Calculated properties

compound	method	length of the newly formed Sb–C bond in the first product [Å]	Mayer bond order (MBO) of the newly formed Sb–C bond in the first product	Hirshfeld atomic charge of antimony in product 1 [e]	r_Zn–N (new bond in product 2) [Å]	BO_Mayer(Zn–N) of the new bond in product 2	Hirshfeld charge on Zn in the second product [e]
gas-phase ligand exchange Sb(N(CH3)2)3 + Zn(C2H5)2 → Sb(N(CH3)2)2(C2H5) + Zn(N(CH3)2)(C2H5)	ωB97X-D3(BJ)	2.14	1.04	0.39	1.82	0.98	0.50